[PET-OMat-S (machine-learned potential)] TaNbC2 in P4/mmm, (110) surface, 4.4 Å film: specific surface energy = 1.4 J m-2
[SCAN] ordered Ta0.6Nb0.4C in R-3m, rhombohedral: near-Fermi-level density of states (DOS, window half-width ≈ 0.4 eV) = 0.316 states/eV per atom
[MS2] YRe2GeC in Cmcm, orthorhombic: theoretical E_gap = 0.0 eV
[PBEsol] InGa2Al3As5P in Cm, monoclinic: mean interatomic distance between phosphorus and its 4 nearest neighbouring atoms = 2.410 Å, mean interatomic distance between arsenic and its 4 nearest neighbouring atoms = 2.481 Å
[PBEsol] CaTlScN2 in R3m, rhombohedral, (11-20) surface, 6.8 Å thick layer: ionization potential (IP) = 3.8 eV
[PET-OMat-S (machine-learned potential)] SrHfRu2Ge2 in Pmn21, orthorhombic: lowest ω_opt(Γ) (< 0 if imaginary) = 54.91 cm^-1
[WC] wurtzite GaP in P63mc, hexagonal, (11-20) surface, 5.8 Å thick layer: ionization potential (IP) = 5.7 eV [measured: GaP (F-43m): ionisation energy 5.86 eV]
[WC] SiC in I-4m2, tetragonal, Bi replacing Si, biaxial ε∥ = +0.5% on (001), doping level 1/16 (remark: doubtful: it includes the strain energy of another functional's geometry): substitution energy = 5.7 eV
[rev-vdW-DF2] Hf2SnS6 in C2/m, monoclinic, two-dimensional structure, 1L nanosheet: theoretical E_gap = 1.0 eV
[r2SCAN] ZrO2 in Pnma, orthorhombic, (001) surface, 19.4 Å thick layer: specific surface energy = 0.9 J m-2 [measured: ZrO2 (monoclinic, P21/c): mean surface energy 3.4 J/m² (surface enthalpy, anhydrous surface, averaged over facets, calorimetry on nanoparticles)]
[PBE] CoCuSi4 in R-3m, rhombohedral: near-Fermi-level density of states (DOS, window half-width ≈ 0.2 eV) = 0.278 states/eV per atom
[r2SCAN] Hf3ZnN in Cmcm, orthorhombic: near-Fermi-level density of states (DOS, window half-width ≈ 0.4 eV) = 0.538 states/eV per atom
[LAK] phi-AgIn2 in I4/mcm, Cd substituting for In, 25% Cd: near-Fermi-level density of states (DOS, window half-width ≈ 0.4 eV) = 0.397 states/eV per atom
[PBEsol] AuCuSn2 in Pnnm, orthorhombic, (010) surface, 10.9 Å thick layer: specific surface energy = 0.8 J m-2
[PBEsol] ordered Hf0.5Ti1.5N in Amm2, orthorhombic: near-Fermi-level density of states (DOS, window half-width ≈ 0.2 eV) = 0.474 states/eV per atom
[PBE] ordered PbSe0.8Te0.2 in C2/m, monoclinic, (100) surface, 12.6 Å thick layer: ionization potential (IP) = 4.5 eV